In experiments on bulk InN (P63mc), the band gap is 0.7 eV (300 K, direct). We ran HSEsol on a (11-20)-oriented surface of w-InN (9.0 Å thick film) and found that its calculated smallest direct gap is 1.119 eV.